Calculated properties

We ran VASP (LDA) on the Ge recoil in GaAs under +1.5% strain and found that its displacement threshold is 8.23 eV, its barrier against return is 0.591 eV and its pair's relaxation volume is 1.88 Å³.

When the Tl recoil in GaAs under −0.25% strain is calculated with VASP (LDA), the displacement threshold is 12.2 eV, the least electron energy that displaces is 680 keV, the energy of the Frenkel pair is 5.05 eV and the pair's relaxation volume is -3.63 Å³.

When Ge knocked out of SiC is calculated with VASP (LDA), the displacement threshold is 27.7 eV, the least electron energy that displaces is 584 keV, the energy of the Frenkel pair is 15.8 eV and the barrier against return is 0.586 eV.

We ran VASP (LDA) on the Tl recoil in AlP under +2% strain and found that its displacement threshold is 12.6 eV, its energy of the Frenkel pair is 6.80 eV, its barrier against return is 0.0540 eV and its pair's relaxation volume is 0.843 Å³.

When the Sn recoil in AlAs under −1.5% strain is calculated with VASP (LDA), the displacement threshold is 13.1 eV, the least electron energy that displaces is 480 keV, the energy of the Frenkel pair is 6.29 eV and the pair's relaxation volume is -4.43 Å³.

We ran VASP (LDA) on the In recoil in AlAs under +1.5% strain and found that its displacement threshold is 10.4 eV, its least electron energy that displaces is 392 keV, its energy of the Frenkel pair is 5.28 eV and its pair's relaxation volume is -2.76 Å³.

We ran VASP (LDA) on the Cd recoil in GaAs under −1% strain and found that its displacement threshold is 8.49 eV, its barrier against return is 0.380 eV and its pair's relaxation volume is -9.58 Å³.

When aluminum ejected from its site in the silicon lattice at a strain of −1% is calculated with VASP (LDA), the displacement threshold is 8.25 eV, the energy of the Frenkel pair is 4.70 eV, the barrier against return is 0.834 eV and the pair's relaxation volume is -22.8 Å³.

When crystalline silicon at +2% lattice strain with one Si atom knocked off its site is calculated with our DFT code (PBE, frozen lattice), the displacement threshold is 8.08 eV and the barrier against return is 0.323 eV.

We ran VASP (LDA) on the Tl recoil in InAs under −1.5% strain and found that its displacement threshold is 9.24 eV, its barrier against return is 0.580 eV and its pair's relaxation volume is -17.6 Å³.